DFT results

compound & case & theory & average net Bader charge of 3 zinc atoms at a distance of 2.5 Å from the defect centre [e] & average net Bader charge of 2 oxygen atoms at a distance of 2.7 Å from the defect centre [e] & O Bader charge (one atom, 2.8 Å from the defect center) [e] & average net Bader charge of 3 zinc atoms at a distance of 3.4 Å from the defect centre [e] & average net Bader charge of 2 oxygen atoms at a distance of 3.7 Å from the defect centre [e] & average net Bader charge of 2 zinc atoms at a distance of 3.9 Å from the defect centre [e] \\
\hline
zinc oxide & F substitutional on O next to a Zn vacancy (F_{O}–V_{Zn}), charge -1 & r2SCAN meta-GGA & 1.30 & -1.24 & -1.25 & 1.27 & -1.28 & 1.28 \\